First-principles data

According to r²SCAN, the (130) surface of HfAsN in Cmcm has a surface energy per unit area of 0.98 J/m2.
At the r²SCAN level, VSi4C5 in I-4 shows a formation energy from the elements of -0.10 eV/atom.
According to r2SCAN+rVV10, MgCdTe2 in I-42d has a magnetic moment per atom of 0.00 μB/atom.
According to r²SCAN, CoRu15Si16 (cobalt ruthenium silicide) in #225 has a highest magnetic moment on any atom of 1.15 μ_B, a μ_0M of 0.00 T, a magnitude of the spin polarization at the Fermi level of 0.00 % and an energetic preference for ferromagnetism over the lowest-lying alternative ordering of -7 meV per magnetic atom.
At the r²SCAN level, Ir2Pt3 in R-3m shows a magnetic moment per atom of 0.00 μB/atom.
At the r²SCAN level, a neutral missing N atom in Hf3GeN in #63 shows a total magnetic moment change ΔM upon vacancy formation of 0.00 μ_B.
According to r²SCAN, a (112) slab of HfPt2 intermetallic in #139 has a surface energy per unit area of 1.75 J/m2.
At the r²SCAN level, Sc2Mg3Pb3 intermetallic in #193 shows a G of 28 GPa and a Young's modulus E of 72 GPa.
At the HSE level, LiHg2GaTe4 in I-4 shows a computed energy gap of 1.27 eV.
At the r2SCAN+rVV10 level, Li12Ca6PbSi5S24 in #16 shows a magnetic moment per atom of 0.00 μB/atom.
According to r²SCAN, Ti2CdSb3 in P-4m2 has an average volume per atom of 21.6 Å³/atom.
According to r²SCAN, LiNbO3-type zinc metatitanate has a magnetic moment per atom of 0.00 μB/atom.
At the r²SCAN level, MgMoN2 in P-6m2 shows a G of 197 GPa and a Young's modulus E of 473 GPa.
According to r2SCAN+rVV10, Zn4Te3Se in #215 has a density of 5.63 g cm⁻³, an energy above the convex hull of competing phases of 18 meV atom⁻¹ and a cohesive energy of the solid of 2.71 eV/atom.
At the rev-vdW-DF2 level, CsPdBi intermetallic in #11 shows a density of 7.00 g cm⁻³, an energy above the convex hull of competing phases of 20 meV atom⁻¹ and a N(E_F) of 0.31 per eV per atom.
At the r2SCAN+rVV10 level, LaBi5O9 (lanthanum bismuth oxide) in #8 shows a computed energy gap of 1.49 eV.
According to the study of a defect (r2SCAN, against HSE06's band edges, with one trapped carrier's self-interaction removed), P on S's site in Zn3BeAlAsS4 in C2 has an energy of formation of the defect with the Fermi energy at the gap centre, in the growth limit that favours it of 0.04 eV.
At the r²SCAN level, KHg4InGa4Se6S6 in #1 shows a G of 15 GPa and a Young's modulus E of 40 GPa.
At the r2SCAN+rVV10 level, Tl11AgSr12Br24Cl12 in Imm2 shows a magnetic moment per atom of 0.00 μB/atom.
At the r²SCAN level, the (011) surface of Gd2Zr2O7 in Ama2 shows a surface energy per unit area of 1.00 J/m2.
At the r²SCAN level, the (101) surface of CaAlGeN3 in P21 shows an E_vac − E_VBM (semilocal DFT) of 5.28 eV and a χ (semilocal DFT) of 1.45 eV.
At the r²SCAN level, Rb2Ba22Si8O39 in #83 shows a computed energy gap of 2.50 eV.
According to r²SCAN, Cr5B4 (chromium boride) in #71 has a density of 6.40 g cm⁻³, an energy above the convex hull of competing phases of 48 meV atom⁻¹, a cohesive energy of the solid of 5.02 eV/atom and a N(E_F) of 0.55 per eV per atom.
At the r²SCAN level, the (110) surface of CoSeS in P213 shows a work function of 5.40 eV.